First-principles data

Calculations on the surface reaction CO2_ads → CO_ads + O_ads on Ru(0001) with 5.9 × 10¹⁴ cm⁻² of preadsorbed O (1.02 nm² surface supercell) with optB88-vdW//rev-vdW-DF2 (remark: the same calculation in rev-vdW-DF2 missed its lab check on clean surfaces' barriers; the barrier may be too high, as the path starts above the reactants' lowest state; it binds differently on the clean surface) yield a change in transition-state energy from the clean surface, with both energies relative to the gas of 0.70 eV.
With optB88-vdW//rev-vdW-DF2, we obtain for HCOOH(ads) → HCOO(ads) + H(ads) on Mo(110) at an O precoverage of 10.7 nm⁻² (1.12 nm² surface supercell) (remark: the same calculation in rev-vdW-DF2 missed its lab check on clean surfaces' barriers; the layer has a lower arrangement that the search missed; counts from the reactant's rearranged layer; the top may be too high, as its layer is in a higher form than the reactant's) a change in transition-state energy from the clean surface, with both energies relative to the gas of 0.89 eV.